Computed values

PdAuSn2, (10-10) thin film, slab thickness of about 15 Å by DFT-PBE → cell parameter a 4.227 Å, b lattice parameter 5.705 Å, mean nearest-neighbour (NN) spacing 2.756 Å, geometric thickness (center to center of the outermost atoms) 13.12 Å
rhombohedral CdZnSeTe (11-20) (R3m, rhombohedral), thickness t = 4.4 Å by HSE06@PBE → CBM depth below vacuum 3.33 eV
Ni3In2Bi2 (C2/m) by DFT-PBE → cell parameter a 12.59 Å, b lattice parameter 4.249 Å, lattice constant c 5.470 Å, theoretical density 9.812 g/cc, mean nearest-neighbour (NN) spacing 2.708 Å, cell angle beta (conventional cell) 107.7 °
cubic NaSi2 (001) (P4132, cubic), thickness t = 6.4 Å by rSCAN → computed E_gap 0.32 eV
WMoN2 (P-3m1) by DFT-PBE → computed E_gap 0.00 eV
InGaS2 (P63mc), sheet, 2 layers by PBE+D3(BJ) (remark: doubtful) → VBM depth below vacuum 6.35 eV
Bi5SbTe9, two-dimensional crystal by DFT (LDA) (remark: doubtful: it includes the strain energy of another functional's geometry) → formation energy -0.12 eV per atom
tetragonal SnSiGe2 (110) (I-42d, tetragonal), H-passivated thin film, t = 8.4 Å by DFT (r2SCAN) → surface energy γ relative to the bulk crystal and gas-phase H2 0.340 J/m²
Nb2CS2, two-dimensional crystal by DFT-PBEsol → work function Φ 5.57 eV
PbGeSe2 (P21/m) by optB88-vdW (remark: doubtful: it includes the strain energy of another functional's geometry) → formation energy -0.39 eV per atom
Sn2SiGeO8 (Immm) by rigid-ion Morse (force field) → V/N 10.4 Å³ per atom
monoclinic Li2ZrO3 (010) (C2/c, monoclinic), thickness t = 4.5 Å by MACE-MPA-0 (machine-learned potential) → specific surface energy 2.27 J/m²
orthorhombic TiSi2 (010) (Immm, orthorhombic), thickness t = 15.4 Å by MACE-MPA-0 (machine-learned potential) → specific surface energy 1.93 J/m²
simple cubic Ge (Pm-3m, cubic), neutral interstitial B (B_i), vs. pure elements, 32 atoms/cell by DFT-PBE (remark: doubtful: it includes the strain energy of another functional's geometry) → formation energy 2.05 eV
trigonal Al3PAs2 (P3m1, trigonal), neutral missing P atom (VP), supercell size: 24 atoms by HSE06+D3(BJ) → computed energy gap between occupied and unoccupied states 0.000 eV
beta-tin Si (I41/amd), (001) surface, 9.8 Å film by DFT-PBEsol (remark: doubtful) → density of electronic states g(E) within roughly 0.2 eV on either side of the Fermi level 0.388 states/eV per atom